crystal optics for second-harmonic generation (r2SCAN's bands, shifted to HSE06's gap) gives hilgardite-1A (Ca2B5O9Cl·H2O) (space group P1) a shortest phase-matched harmonic of 284 nm, a birefringence at 1064 nm of 0.042 and a walk-off of the best phase-matched direction at 1064 nm of 1.2 degrees.